Simulation summary

| compound | space group | method | volume [Å³/atom] |
|---|---|---|---|
| ordered W$_{0.5}$Mo$_{0.5}$N | Pmm2, No. 25 | DFT-PBEsol | 10.0 |